DFT results

| Compound | Space group | Method | Computed band gap [eV] | measured |
|---|---|---|---|---|
| CuMgF5 | Immm | HSE06 hybrid DFT | 3.9 | - |
| CuPd2Ge4 | R-3m, rhombohedral | r2SCAN meta-GGA | 0.0 | - |
| ThAg3Br8 | R-3m, rhombohedral | HSE06 hybrid DFT | 0.0 | - |
| CsCd(NO2)3 (cesium cadmium nitrite) | R3, rhombohedral | HSE06 hybrid DFT | 4.3 | - |
| SnSiO3 | R-3, rhombohedral | HSE06 hybrid DFT | 2.3 | - |
| Cs2PoBr4Cl2 | I4/mmm, tetragonal | HSE06 hybrid DFT | 3.3 | - |
| Sr3Nb2MoO9 | P-3m1 | HSE06 hybrid DFT | 0.0 | - |
| UCs3F6 | C2/m, monoclinic | HSE06 hybrid DFT | 1.3 | - |
| SnCu2Sc2 | P4/mbm, tetragonal | r2SCAN meta-GGA | 0.0 | - |
| Sr2CrUO6 | P21/c | HSE06 hybrid DFT | 3.8 | - |
| PtNiSb4 | P2/m, monoclinic | r2SCAN meta-GGA | 0.0 | - |
| CoPd2F9 | C2 | HSE06 hybrid DFT | 0.8 | - |
| TiK2O2Se | C2/c, monoclinic | r2SCAN meta-GGA | 2.5 | - |
| SnIrLa4 | P2_1/m, monoclinic | r2SCAN meta-GGA | 0.0 | - |
| bcc mercury | - | HSE06 hybrid DFT | 0.0 | Hg (solid): band gap 0 eV (a metal, no gap) |
| YbAuBi | P63mc | HSE06 hybrid DFT | 0.0 | - |